Simulation summary

r2SCAN+rVV10 gives AsCl3 adsorbed on silanol-terminated α-cristobalite SiO2(101), 4.9 single (non-geminal) silanols per nm² (intact molecule, surface coverage 0.61 nm^-2) (remark: this method missed its lab check) an adsorption energy, negative when adsorption is favourable of -0.56 eV.
r2SCAN+rVV10 gives 3-hexyne adsorbed on bare TiN(100) (coverage 0.86 per nm², intact) (remark: this method missed its lab check; a bond of the surface opens) an adsorption energy, negative when adsorption is favourable of -1.06 eV.